Simulation summary

| compound | system | theory | remark | result |
|---|---|---|---|---|
| H interstitial defect near the Al2O3–In0.5Ga0.5As(110) interface | 0.1 Å into the In0.5Ga0.5As from interface 2, the lower (110) face of In0.5Ga0.5As against Al2O3, bonded to 1 As at charge +1, bonded to 1 Ga at charge -1 | HSE | one site in one model; a metastable level; this method missed its lab check | vertical transition level relative to the valence band maximum of In0.5Ga0.5As, q = 0 → -1 0.69 eV; E(q = -1, geometry of q = 0) − E(q = -1, relaxed geometry) 0.65 eV; offset ΔQ of the potential energy minima in the configuration coordinate diagram, 0/-1 6.3 amu^½ Å |
| V_P close to the coherent In0.5Ga0.5As/InP(001) heterointerface, In0.5Ga0.5As strained to InP | 2.3 Å into the InP from interface 1, at a site bonded to 4 In | HSE | one site in one model; one charge is only metastable; this method missed its lab check | vertical transition level relative to the valence band maximum of In0.5Ga0.5As, q = +3 → +2 0.45 eV; E(q = +2, geometry of q = +3) − E(q = +2, relaxed geometry) 0.46 eV; offset ΔQ of the potential energy minima in the configuration coordinate diagram, +3/+2 7.7 amu^½ Å |